When ScTe2Y2 (space group #127) is calculated with HSE, the largest magnitude of the magnetisation integrated over one Sc-centred atomic sphere is 0.54 μB. When Cl8CuFe2Rb (space group #12) is calculated with HSE, the largest magnitude of the magnetisation integrated over one Fe-centred atomic sphere is 3.91 μB and the largest magnitude of the magnetisation integrated over one Cl-centred atomic sphere is 0.14 μB. We ran HSE on RaRh2O6 (space group P-31m) and found that its largest magnitude of the magnetisation integrated over one Rh-centred atomic sphere is 0.81 μB. We ran HSE on NbO4V (space group #109) and found that its largest magnitude of the magnetisation integrated over one V-centred atomic sphere is 1.53 μB. When Br4MnSr (space group #66) is calculated with HSE, the largest magnitude of the magnetisation integrated over one Mn-centred atomic sphere is 4.58 μB. When FeSb2O3Br2 (space group P-1) is calculated with HSE, the largest magnitude of the magnetisation integrated over one Fe-centred atomic sphere is 3.42 μB. We ran HSE on CuSe4Ti2 (space group #12) and found that its largest magnitude of the magnetisation integrated over one Ti-centred atomic sphere is 0.45 μB. We ran HSE on CuHgO4Pd (space group #74) and found that its largest magnitude of the magnetisation integrated over one Cu-centred atomic sphere is 0.73 μB and its largest magnitude of the magnetisation integrated over one O-centred atomic sphere is 0.12 μB. We ran HSE on Cl5PdRa (space group #71) and found that its largest magnitude of the magnetisation integrated over one Pd-centred atomic sphere is 0.44 μB. When tundrite-(Ce) (C2Ce2Na2O12SiTi) is calculated with HSE, the largest magnitude of the magnetisation integrated over one Ce-centred atomic sphere is 0.95 μB. We ran HSE on Na2NiO6Pu (space group #14) and found that its largest magnitude of the magnetisation integrated over one Pu-centred atomic sphere is 1.36 μB, its largest magnitude of the magnetisation integrated over one Ni-centred atomic sphere is 0.94 μB and its largest magnitude of the magnetisation integrated over one O-centred atomic sphere is 0.12 μB. We ran HSE on ZnMn2O4 (zinc manganese oxide) (space group #88) and found that its largest magnitude of the magnetisation integrated over one Mn-centred atomic sphere is 3.32 μB. We ran HSE on CoGaTeO6 (space group C2/c) and found that its largest magnitude of the magnetisation integrated over one Co-centred atomic sphere is 3.17 μB. When BiMnO5P (space group #14) is calculated with HSE, the largest magnitude of the magnetisation integrated over one Mn-centred atomic sphere is 4.22 μB. When Co2F6Fe (space group #136) is calculated with HSE, the largest magnitude of the magnetisation integrated over one Fe-centred atomic sphere is 3.47 μB and the largest magnitude of the magnetisation integrated over one Co-centred atomic sphere is 2.64 μB. We ran HSE on Ca2MnO6Ta (space group #11) and found that its largest magnitude of the magnetisation integrated over one Mn-centred atomic sphere is 3.37 μB. When Ba2Cr7Ga2O22Sn2Zn2 (space group #164) is calculated with HSE, the largest magnitude of the magnetisation integrated over one Cr-centred atomic sphere is 2.44 μB. We ran HSE on Fe2O5Sr2 (space group #69) and found that its largest magnitude of the magnetisation integrated over one Fe-centred atomic sphere is 3.93 μB and its largest magnitude of the magnetisation integrated over one O-centred atomic sphere is 0.12 μB. In experiments on Fe2O5Sr2 (Pnma), the ordered moment is 4.5 μB (for Fe, 77 K). When Cl8K2Mn3 (space group #12) is calculated with HSE, the largest magnitude of the magnetisation integrated over one Mn-centred atomic sphere is 4.49 μB. When Cu3TiBr2F6 (space group C2/m) is calculated with HSE, the largest magnitude of the magnetisation integrated over one Cu-centred atomic sphere is 0.85 μB. When ordered TaSe1.5S0.5 (space group #187) is calculated with HSE, the largest magnitude of the magnetisation integrated over one Ta-centred atomic sphere is 0.47 μB. We ran HSE on H4O9Si2V3 (space group #157) and found that its largest magnitude of the magnetisation integrated over one V-centred atomic sphere is 2.19 μB. When LiO8 (space group #166) is calculated with HSE, the largest magnitude of the magnetisation integrated over one O-centred atomic sphere is 0.55 μB. We ran HSE on Y2MnSbO7 (space group Imma) and found that its largest magnitude of the magnetisation integrated over one Mn-centred atomic sphere is 3.40 μB.